First-principles data

amorphous SiO2 with 4.1 OH per nm², C atom (in a molecule with no bond to the surface; bonded to 3 H and N; one of 3 alike) of intact adsorbed NMe3, coverage 0.69 per nm²; r²SCAN ΔSCF on r²SCAN+rVV10 geometries (remark: not checked against measurements; one small patch, and a learned potential made the glass; the surface is metastable, as it has a lower form; at best metastable, as a reacted form is lower); core-level C 1s binding-energy shift (relative to C bonded to 3 H and N in gaseous NMe3): 0.58 eV; initial-state part of the C 1s shift (relative to C bonded to 3 H and N in gaseous NMe3): 1.18 eV; final-state (screening) part of the C 1s shift (relative to C bonded to 3 H and N in gaseous NMe3): -0.60 eV